MACE-MPA-0 (machine-learned potential) run on Ti₃Ge₂ in P4/mbm, (100) surface, thickness t = 10.1 Å finished: surface formation energy = 2.2 J/m²
SevenNet-l3i5 (machine-learned potential) run on ScZr₅N₆ in C2/m, (010) surface, thickness t = 9.6 Å finished: surface formation energy = 2.3 J/m²